At the PBEsol level, cubic CaCoO3 (Pm-3m) shows a ΔH_f of -1.8 eV/atom.

At the PET-OMat-S (machine-learned potential) level, cubic LuAu2In (Fm-3m) shows a ΔH_f of -0.7 eV/atom.

According to PW91, hexagonal Co4MgGe (P-6m2) has a ΔH_f of 0.1 eV/atom.

At the PBEsol+D3(BJ) level, trigonal ordered SnS0.5Se1.5 (P-3m1) (P-3m1 site ordering, fraction of unlike pairs = 25%) (remark: doubtful: it relaxed to a cell whose proportions differ from the given one's by over 8%) shows a ΔH_f of -0.5 eV/atom.

According to LDA, Co10NiCu (P3m1) (remark: doubtful: it includes the strain energy of another functional's geometry) has a ΔH_f of 0.1 eV/atom.

At the PBE level, hexagonal W3Co3GeSi2 (P-62m) shows a ΔH_f of -0.2 eV/atom.

According to r2SCAN, rhombohedral Hf2Zr2CN3 (R-3m) has a ΔH_f of -1.8 eV/atom.

At the PET-OMAD-S (machine-learned potential) level, ZnPb (R-3m) (remark: doubtful: it relaxed to a cell whose proportions differ from the given one's by over 8%) shows a ΔH_f of 0.2 eV/atom.

At the rSCAN level, BaPbTi2O6 (P4/mmm) shows a ΔH_f of -3.0 eV/atom.

At the PW91 level, orthorhombic HfTiN (Cmmm) (remark: doubtful: it includes the strain energy of another functional's geometry) shows a ΔH_f of -1.3 eV/atom.

At the r2SCAN level, rhombohedral Rh3Si2Se2 (R-3m) shows a ΔH_f of -0.2 eV/atom.

At the MACE-MPA-0 (machine-learned potential) level, tetragonal PbCaSn2O6 (I-42m) shows a ΔH_f of -1.9 eV/atom.

According to PBE, Ta6CN2 (P312) (remark: doubtful: it includes the strain energy of another functional's geometry) has a ΔH_f of -0.8 eV/atom.

At the PBE level, monoclinic HfV3O8 (C2/m) shows a ΔH_f of -2.6 eV/atom.

At the PET-MAD-S 1.6+D3(BJ) (machine-learned potential) level, monoclinic ordered In0.75Ga0.25Se (Pm) shows a ΔH_f of -0.7 eV/atom.

According to PET-OMat-S+D3(BJ) (machine-learned potential), monoclinic Ga6Se5S (Cm) has a ΔH_f of -0.6 eV/atom.

According to RPBE, monoclinic Hf6TaSi7 (C2/m) (remark: doubtful: it includes the strain energy of another functional's geometry) has a ΔH_f of -0.5 eV/atom.

At the PBEsol level, tetragonal ordered In0.2Ga0.8As (I-4m2) shows a ΔH_f of -0.3 eV/atom.

According to PBE, cubic Nb4Co2B (Fd-3m) has a ΔH_f of -0.2 eV/atom.

According to LDA, orthorhombic ZrSi2CGe2 (Imm2) has a ΔH_f of 0.1 eV/atom.

At the r2SCAN level, rhombohedral ordered Nb1.5Ta1.5Al (R32) (remark: doubtful: it includes the strain energy of another functional's geometry) shows a ΔH_f of -0.2 eV/atom.

At the MACE-MPA-0 (machine-learned potential) level, cubic AgNi2Sn (F-43m) shows a ΔH_f of 0.1 eV/atom.

According to LDA, RbOs2O6 β-pyrochlore (remark: doubtful: it includes the strain energy of another functional's geometry) has a ΔH_f of -1.5 eV/atom.

At the optB86b-vdW level, trigonal ordered NbSe1.25Te0.75 (P3m1) (remark: doubtful: it includes the strain energy of another functional's geometry) shows a ΔH_f of -0.7 eV/atom.